Calculated properties

CsMoCl₄ (No. 123)
functional: r²SCAN+U+rVV10
cell volume per atom: 32.0 Å^3/atom

EuMg₂Si₂ (No. 123)
functional: DFT-r2SCAN
cell volume per atom: 21.5 Å^3/atom